Computed values

Compound	System	Method	Remark	Result
reactant complex of the gas-phase ligand exchange SnCl2 + Si(CH3)3(N(CH3)2) → Sn(N(CH3)2)Cl + SiCl(CH3)3	singlet	PW6B95-D3(BJ)//ωB97X-D3(BJ)	not checked against measurements	relative enthalpy at 298 K (vs. separated reactants) -94.2 kJ/mol
(101) surface of α-cristobalite SiO₂ with a single-silanol density of 4.9 nm⁻²	Si atom (in a molecule with no bond to the surface; bonded to 3 H and N) of intact adsorbed SiH3(NEt2), coverage 0.61 per nm²	HSE06 ΔSCF on r2SCAN+rVV10 geometries	not checked against measurements	core-level Si 2p3/2 binding-energy shift (relative to Si bonded to 3 H and N in gaseous SiH3(NEt2)) 0.28 eV